Computed values

Q: What does ωB97M-V/C-PCM//B3LYP-D4 give for the aqueous oxidation of the Si-Si bond of SiH2-Si on an edge of a ten-atom cage cut from silicon and capped with H, as on a (100) face (a cluster model of silicon) by H2O2 with HCl (3 further explicit waters, etchant at 1 mol/L, its parts already together, one-step oxidation) (remark: this method missed its lab check)?
A: The complexation free energy at 25 °C (reactant complex minus separated reactants) is 33.8 kJ mol⁻¹, the ΔGTS relative to separated reactants, 2 Si-O bond formations, Si-Si scission, O-O scission and transfer of 2 H, 25 °C is 140.5 kJ mol⁻¹ and the ΔG(separated reactants → product complex) at 25 °C is -450.0 kJ mol⁻¹.